Simulation summary

ZrTiO4 in Pmc21, neutral Ti interstitial, 24-atom cell, from the pure elements; r2SCAN meta-GGA (remark: doubtful: it includes the strain energy of another functional's geometry); formation energy: 0.20 eV
sinoite (disilicon dinitride oxide), (110) surface, 14.1 Å thick film; GGA-PBEsol; IP: 6.76 eV
2H-tungsten diselenide in P63/mmc, Cl replacing Se (Cl_Se), biaxial ε∥ = +4.5% on (0001), doping level 1/16; PBE+D3(BJ); energy of substitution: 1.06 eV
InGa2Al2As5 in Cm, neutral As vacancy (V_As) (next to 1 Ga and 3 In), 30-atom simulation cell, with respect to the elemental phases; PBEsol+D3(BJ) (remark: doubtful: it includes the strain energy of another functional's geometry); formation energy: 1.77 eV
NbV3S4Se4, sheet; RPBE (remark: doubtful); workfunction: 5.33 eV
hexagonal nickel(II) sulfide(10-10), 14.9 Å thick film; GGA-PBE; density of states within about 0.2 eV of the Fermi energy: 0.732 states/eV per atom
MgCd2SeTe2(11-20) in P3m1, 9.1 Å thick film; GGA-PBE; mean distance to the closest neighbouring atom: 2.699 Å; film thickness measured between the outermost atomic centers: 7.594 Å; minimum interatomic distance: 2.550 Å
Ba3GaN3, slab cut parallel to the (0001) plane, approximately 8 Å thick, indexed in the unit cell of the ordered structure; GGA-PBE; IP: 2.89 eV